| Compound | Case | Theory | Remark | Result |
|---|---|---|---|---|
| gaseous GaMe(Me-amd) | name: (N,N'-dimethylacetamidinato)(methyl)gallium | G0W0@ωB97X-D3(BJ)//ωB97X-D3(BJ) | not checked against measurements | binding energy of occupied level 7, counted from the highest, with levels of like energy grouped 12.3 eV; binding energy of occupied level 8, counted from the highest, with levels of like energy grouped 12.8 eV; binding energy of occupied level 9, counted from the highest, with levels of like energy grouped 13.4 eV; binding energy of occupied level 10, counted from the highest, with levels of like energy grouped 13.7 eV; binding energy of occupied level 11, counted from the highest, with levels of like energy grouped 14.2 eV; binding energy of occupied level 12, counted from the highest, with levels of like energy grouped 14.5 eV |
| gaseous PtCl | name: platinum monochloride | G0W0@ωB97X-D3(BJ)//ωB97X-D3(BJ) | not checked against measurements | binding energy of occupied level 7, counted from the highest, with levels of like energy grouped 13.5 eV; binding energy of occupied level 8, counted from the highest, with levels of like energy grouped 24.0 eV |
| gaseous IrFCl2 | name: dichlorofluoroiridium | G0W0@ωB97X-D3(BJ)//ωB97X-D3(BJ) | not checked against measurements | binding energy of occupied level 7, counted from the highest, with levels of like energy grouped 11.9 eV; binding energy of occupied level 8, counted from the highest, with levels of like energy grouped 12.5 eV; binding energy of occupied level 9, counted from the highest, with levels of like energy grouped 12.9 eV; binding energy of occupied level 10, counted from the highest, with levels of like energy grouped 13.2 eV; binding energy of occupied level 11, counted from the highest, with levels of like energy grouped 13.5 eV; binding energy of occupied level 12, counted from the highest, with levels of like energy grouped 13.9 eV |
| gaseous HfCp2Cl2 | name: dichlorobis(cyclopentadienyl)hafnium | G0W0@ωB97X-D3(BJ)//ωB97X-D3(BJ) | not checked against measurements | binding energy of occupied level 7, counted from the highest, with levels of like energy grouped 13.5 eV; binding energy of occupied level 8, counted from the highest, with levels of like energy grouped 13.6 eV; binding energy of occupied level 9, counted from the highest, with levels of like energy grouped 14.2 eV; binding energy of occupied level 10, counted from the highest, with levels of like energy grouped 14.5 eV; binding energy of occupied level 11, counted from the highest, with levels of like energy grouped 18.0 eV; binding energy of occupied level 12, counted from the highest, with levels of like energy grouped 18.5 eV |
| gaseous RuO2I2 | name: diiododioxoruthenium | G0W0@ωB97X-D3(BJ)//ωB97X-D3(BJ) | not checked against measurements | binding energy of occupied level 7, counted from the highest, with levels of like energy grouped 12.6 eV; binding energy of occupied level 8, counted from the highest, with levels of like energy grouped 14.0 eV; binding energy of occupied level 9, counted from the highest, with levels of like energy grouped 14.1 eV; binding energy of occupied level 10, counted from the highest, with levels of like energy grouped 15.7 eV; binding energy of occupied level 11, counted from the highest, with levels of like energy grouped 16.0 eV; binding energy of occupied level 12, counted from the highest, with levels of like energy grouped 16.4 eV |
| gaseous SnEtCl2 | name: dichloro(ethyl)tin | G0W0@ωB97X-D3(BJ)//ωB97X-D3(BJ) | not checked against measurements | binding energy of occupied level 7, counted from the highest, with levels of like energy grouped 12.8 eV; binding energy of occupied level 8, counted from the highest, with levels of like energy grouped 13.4 eV; binding energy of occupied level 9, counted from the highest, with levels of like energy grouped 13.9 eV; binding energy of occupied level 10, counted from the highest, with levels of like energy grouped 14.6 eV; binding energy of occupied level 11, counted from the highest, with levels of like energy grouped 15.0 eV; binding energy of occupied level 12, counted from the highest, with levels of like energy grouped 16.0 eV |
| gaseous SiMe3(NEtMe) | name: (ethylmethylamino)trimethylsilane | G0W0@ωB97X-D3(BJ)//ωB97X-D3(BJ) | - | binding energy of occupied level 7, counted from the highest, with levels of like energy grouped 13.8 eV; binding energy of occupied level 8, counted from the highest, with levels of like energy grouped 14.3 eV; binding energy of occupied level 9, counted from the highest, with levels of like energy grouped 14.9 eV; binding energy of occupied level 10, counted from the highest, with levels of like energy grouped 15.2 eV; binding energy of occupied level 11, counted from the highest, with levels of like energy grouped 15.7 eV; binding energy of occupied level 12, counted from the highest, with levels of like energy grouped 16.7 eV |
| gaseous TaI | name: tantalum monoiodide | G0W0@ωB97X-D3(BJ)//ωB97X-D3(BJ) | not checked against measurements; a ground state's spin is unsure | binding energy of occupied level 7, counted from the highest, with levels of like energy grouped 11.2 eV; binding energy of occupied level 8, counted from the highest, with levels of like energy grouped 20.4 eV |